Calculated properties

Within r2SCAN meta-GGA, a substitutional copper impurity at the hafnium site (Cu_Hf) in HfC (space group Fm-3m) (remark: not checked against measurements) is found to have a solution energy (against bulk Cu and bulk Hf) of 7.28 eV.

A substitutional magnesium impurity at the silicon site (Mg_Si) in WSi2 (space group I4/mmm) was studied in PBEsol on r²SCAN geometries (remark: not checked against measurements; may not be converged with the cell's size), where its solution energy (against bulk Mg and bulk Si) equals 1.44 eV.

an extra Cu atom in amorphous Ta36Si14N50 (relaxed from the largest voids, mean over sites) was studied in RPBE on r²SCAN geometries (remark: not checked against measurements; a learned potential made the glass; the glass settled further at some sites), where its solution energy (against bulk Cu) equals 0.84 eV.

a single Al atom inserted into an amorphous SiCN:H network with 21 at.% H (q = +3 e, Fermi level in mid-gap, arithmetic mean over the global-minimum sites of the cells) was studied in r2SCAN meta-GGA (remark: not checked against measurements; the glass is a bond-switching model; the guest binds to a flaw of the glass in some cells), where its solution energy (against bulk Al) equals 1.34 eV and its solution energy (against a free Al atom) equals -2.24 eV.